Simulation summary

DFT (r2SCAN) predicts that CdS(10-10) contacted by Mg has an areal energy density of the interface of -1.64 J/m².
r2SCAN+rVV10 predicts that the CoAl(110)/Hf-terminated SrHfO3(101) interface (remark: this method failed a lab check: a work of adhesion's change between two substrates) has a separation work of 1.79 J/m², a Wad (capped at 2γ_metal) of 1.79 J/m² and a contact angle (CA) of 109 degrees.
r2SCAN+rVV10 with HSE06 band edges predicts that Cmc21 Rb2S3(010) on P63mc GaN(11-20) has a band offset VBM(Rb2S3) − VBM(GaN) of 0.34 eV and a band offset CBM(Rb2S3) − CBM(GaN) of -0.47 eV.
r2SCAN+rVV10 gives a β-W(111)/trigonal Ge2Sb2Te5(0001) junction a shortest film–substrate distance of 2.69 Å and a dipole potential step across the interface of -0.56 eV.
r2SCAN+rVV10 predicts that a fcc Pt(110)/chalcopyrite MgGeP2(110) junction has a shortest film–substrate distance of 2.24 Å and a dipole potential step across the interface of 0.85 eV.
HSE06 with r2SCAN's spin-orbit shift predicts that a bilayer with W0.5Mo0.5S2 on top of PtS2 has a calculated Eg(PtS2) of 2.621 eV and a calculated Eg(Mo0.5W0.5S2) of 2.051 eV.
DFT (r2SCAN) gives Er5Si3 on Si(111), with segregated P an areal energy density of the interface of -0.06 J/m².
DFT (r2SCAN) gives ZnO(0001) contacted by Sc3Si5 an areal energy density of the interface of -4.80 J/m².